First-principles data

gaseous PdS, name: palladium monosulfide by ωB97X-D3(BJ) -> zero-point energy 0.028 eV, harmonic vibrational wavenumber 454 1/cm
gaseous ScHCl2⁻, doublet, anion of: dichlorohydridoscandium by ωB97X-D3(BJ) -> zero-point energy 0.166 eV
gaseous NbF3⁺, doublet, cation of: niobium trifluoride by ωB97X-D3(BJ) -> zero-point energy 0.177 eV
gaseous InCl2(NH3)⁺, singlet, cation of: amminedichloroindium by ωB97X-D3(BJ) -> zero-point energy 1.127 eV, smallest harmonic wavenumber 54 1/cm, highest normal-mode frequency (harmonic) 3556 1/cm
gaseous CBr3I⁺, doublet, rearranged, cation of: tribromoiodomethane by ωB97X-D3(BJ) (remark: the ion is at best metastable) -> zero-point energy 0.194 eV, smallest harmonic wavenumber 106 1/cm, highest normal-mode frequency (harmonic) 794 1/cm
gaseous SeH(SMe)⁺, doublet, cation of: hydrido(methanethiolato)selenium by ωB97X-D3(BJ) -> zero-point energy 1.292 eV, smallest harmonic wavenumber 106 1/cm, highest normal-mode frequency (harmonic) 3191 1/cm
gaseous Al(NH2), name: amidoaluminium by ωB97X-D3(BJ) -> zero-point energy 0.646 eV
gaseous Ti(OEt)3, name: triethoxotitanium by ωB97X-D3(BJ) -> zero-point energy 5.757 eV
gaseous YH2(OH), name: dihydrido(hydroxo)yttrium by ωB97X-D3(BJ) -> zero-point energy 0.568 eV, smallest harmonic wavenumber 83 1/cm, highest normal-mode frequency (harmonic) 4000 1/cm
gaseous TiF4(CO)⁺, doublet, in loosely held pieces, cation of: carbonyltetrafluorotitanium by ωB97X-D3(BJ) (remark: DFT may falsely share the charge between the ion's pieces) -> zero-point energy 0.442 eV, smallest harmonic wavenumber 33 1/cm, highest normal-mode frequency (harmonic) 2190 1/cm
gaseous NFBr2⁺, doublet, cation of: dibromofluoroamine by ωB97X-D3(BJ) -> zero-point energy 0.195 eV
gaseous Ge2⁺, quartet, cation of: digermanium by ωB97X-D3(BJ) -> zero-point energy 0.019 eV, harmonic vibrational wavenumber 299 1/cm